Calculated properties

According to RPBE//r2SCAN+rVV10, the etch step (*Ge)2(*GeH)SiH + HCl(g) → (*Ge)(*GeH)SiHCl + *GeH (HCl breaking the Si-Ge back bond) on H-covered Si<sub>0.5</sub>Ge<sub>0.5</sub>(100) surface (2×1, 1 H on each dimer atom) (at the silicon atom that originally has one 1.49 Å Si-H bond and 2.38, 2.39 and 2.45 Å Si-Ge bonds, losing the 2.38 Å bond, 1.22 nm² per cell) (remark: r2SCAN+rVV10 missed its lab check on barriers; a lower path may exist; one random arrangement of the alloy) has a ΔE‡ relative to the adsorbed reactants of 1.59 eV, a TS energy relative to isolated reactants of 1.73 eV, a reverse barrier height of 1.31 eV and an overall energy barrier (largest rise from any state to a later one) of 1.73 eV.

At the CCSD(T)//ωB97X-D3(BJ) level, the gas-phase dissociative ionization e⁻ + Te(NMe2)(OH) → Te(OH) + NMe2⁺ (rearranged) + 2 e⁻ (remark: not checked against measurements) shows a thermochemical threshold at 0 K of 7.78 eV.

At the r2SCAN+rVV10 level, the etch step (*O)(*Si)(*SiCl)SiCl + Cl2(g) → (*O)(*SiCl)SiCl2 + *SiCl (Cl2 breaking the Si-Si back bond; O inserted in one of its back bonds) on (2×1)-reconstructed Si(100) surface with each dimer atom capped by a single Cl (lateral cell size: 1.18 nm²) shows a product Si–Cl bond length (shorter of the two newly formed bonds) of 2.04 Å and a length of the new Si-Cl bond in the product, longer of two of 2.10 Å.

According to binary-encounter-Bethe (BEB) theory on G0W0 levels//ωB97X-D3(BJ), gaseous SbHBr (name: bromohydridoantimony) (remark: not checked against measurements) has a total ionization cross section at an incident electron energy of 10 eV of 0.248 Å², a total ionization cross section at an incident electron energy of 12 eV of 1.09 Å², a total ionization cross section at an incident electron energy of 15 eV of 3.04 Å², a total ionization cross section at an incident electron energy of 20 eV of 5.60 Å², a total ionization cross section at an incident electron energy of 30 eV of 8.48 Å² and a total ionization cross section at an incident electron energy of 50 eV of 9.97 Å².

According to TASK, Ga on As's site near the interface of Al2O3 on As-terminated GaAs(001) (6.5 Å into the GaAs from interface 2, the lower As-terminated (001) face of GaAs against Al2O3, at a site bonded to 4 Ga) (remark: one site in one model; not converged with the cell's size; the same calculation in HSE06 missed its lab check) has an ε(0/-1) − E<sub>VBM</sub>, GaAs of 0.31 eV.

At the rev-vdW-DF2 level, the reaction cyclo[C(CH3)(SiCl)CHCHCHCH]* → cyclo[C(CH3)(Si)CHCHCHCH]* + Cl* on Si-terminated ZrSi2(021) (axes c < a < b) (remark: this method missed its lab check) shows an E<sub>a</sub> from the adsorbed reactant of 0.34 eV.

At the LAK on r2SCAN geometries level, an O atom (bonded to 4 In; 2.82 Å from the defect) at an O vacancy (charge +2; the missing O was bonded to 4 In; nearest metals In at 2.3 Å, In at 2.5 Å, In at 2.5 Å, In at 3.1 Å and In at 3.6 Å) in amorphous In-Ga-Zn oxide (In:Ga:Zn = 10:1:1) (remark: such values missed their lab check; a learned potential made the glass) shows a NQCC C_Q for ¹⁷O of 3.03 MHz.

At the HISS level, an O vacancy in the near-interface region of SiO<sub>2</sub> on strained Si<sub>0.75</sub>Ge<sub>0.25</sub>(110) (matched to Si) (a-SiO<sub>2</sub> side of interface 1, d = 0.3 Å) (remark: one site in one model; one charge is only metastable; includes a wider rearrangement of the stack; the same calculation in HSE06 missed its lab check) shows an ε(0/-1) − E<sub>VBM</sub>, Si<sub>0.75</sub>Ge<sub>0.25</sub> of 2.86 eV, an ε(0/-2) − E<sub>VBM</sub>, Si<sub>0.75</sub>Ge<sub>0.25</sub> of 2.08 eV and an ε(-1/-2) − E<sub>VBM</sub>, Si<sub>0.75</sub>Ge<sub>0.25</sub> of 1.31 eV.

At the transition-state theory on r2SCAN+rVV10 level, the etch step (*O)2SiF2 + CHF3(g) → (*O)SiF3 + *OCHF2 (CHF3 breaking the Si-O back bond; once the site has reacted with 1 HF) on amorphous SiO2 with 4.1 F per nm² (at the Si that starts bonded to F at 1.56, F at 1.57, O at 1.60 and O at 1.60 Å, whose 1.60 Å bond breaks, 1.45 nm² cell) (remark: this method missed its lab check on barriers; one patch of a glass that a learned potential made; one site of one small amorphous model; the surface is metastable, as it has a lower form) shows a log10 of the reaction rate per free site in s⁻¹ from the gas phase at 1 Torr and 25 °C of -34.1, a log10 of the reaction rate per free site in s⁻¹ from the gas phase at 1 Torr and 250 °C of -18.9, a log10 of the reaction rate per free site in s⁻¹ from the gas phase at 1 Torr and 600 °C of -10.6, a log10 of the rate constant in s⁻¹ for reaction from the adsorbed state at 25 °C of -29.2, a log10 of the rate constant in s⁻¹ for reaction from the adsorbed state at 250 °C of -11.5 and a log10 of the rate constant in s⁻¹ for reaction from the adsorbed state at 600 °C of -2.0.

At the HSE06 on r2SCAN+rVV10 geometries level, Pca2₁ HfO<sub>2</sub>:C (3.12% anion-site substitution, 3.12% of O sites vacant for charge compensation) (no applied stress, Hf<sub>32</sub>C<sub>2</sub>O<sub>60</sub> supercell, polarization reversed uniformly by way of the tetragonal phase) (remark: not checked against measurements; the tetragonal structure is distorted; the reversed state isn't stable) shows a barrier for reaching the tetragonal structure of 64.9 meV per formula unit.

According to DFT (r2SCAN), an H on metal at an O vacancy holding one H (charge +1) in non-crystalline In–Ga–Zn oxide with [In]:[Ga]:[Zn] = 1:2:1 (remark: such values missed their lab check, which had only other elements; a learned potential made the glass; some sites include a lasting rearrangement of the glass) has a mean abs(C_Q) of ²H over 7 sites coordinated by 1 In and 1 Ga of 0.073 MHz and a mean abs(C_Q) of ²H over 3 sites coordinated by 1 In and 1 Zn of 0.053 MHz.

At the RPBE on r2SCAN geometries level, a Ga dopant on a C site in cubic titanium carbide (TiC) (Fm-3m, cubic) (remark: not checked against measurements) shows a defect formation energy of dissolved Ga, carbon chemical potential from diamond, Ga from its bulk of 3.58 eV.

At the r2SCAN+rVV10 level, the ligand transfer F* + SiCl4 → Cl* + SiFCl3, which hands Cl to a top Ga atom (originally bonded to 5 F; already with 2 Cl in place of as many F) on GaF3(01-12) at its fivefold site (2.01 nm² cell) (remark: this method missed its lab check on barriers; a higher saddle may lie on the way; other bonds change too) shows an E<sub>TS</sub> − E<sub>intermediate</sub> of 0.59 eV, a transition state energy with respect to the separated reactants of -0.18 eV, an E<sub>TS</sub> − E<sub>products</sub>(ads) of 0.83 eV and an overall energy barrier, desorption included (largest energy rise from any state to any later state) of 0.59 eV.

According to r2SCAN on r2SCAN+rVV10 geometries, intact adsorbed Hf(MeCp)2Me(OMe) on Ru(0001) slab with an ordered (2×2) overlayer of O adatoms in threefold hcp positions (¼ monolayer) (coverage 0.57 × 10¹⁴ cm⁻²) (remark: at best metastable, as a reacted form is lower) has a WF after adsorption of 4.04 eV.

At the hybrid DFT (HSE06) level, a Si dopant on a La site in hexagonal lanthanum oxide (total spin moment of 1 μB in the 0 charge state and 0 μB in the -1 charge state, with a metastable structure in the -1 charge state) (remark: one charge is never the lowest (negative U); depends on the cell's size; from an extrapolated curve; such barriers missed their lab check, and real ones can be far lower) shows a classical electron capture barrier at charge 0 from the configuration coordinate diagram of 0.04 eV and an E<sub>b</sub> (Marcus), electron capture, q = 0 of 0.04 eV.

At the rev-vdW-DF2 level, an ordered monolayer of the aminosilane C14H16F17NSi (O-H* + R-SiMe2(NMe2) → O-SiMe2R* + HNMe2, R = 1H,1H,2H,2H-perfluorodecyl) on 4H-SiC(0001), with one OH on each top Si atom (2.04 molecules per nm², 1 per cell) (remark: this kind of calculation missed its lab check; on the hexagonally stacked one of this polytype's two terraces; such changes were mostly too negative; the uncoated slab has two close forms, which differ in work function; the reference surface relaxed to a lower form) shows a ΔWF upon coating (vacuum-level offset, band bending not included) of 0.23 eV.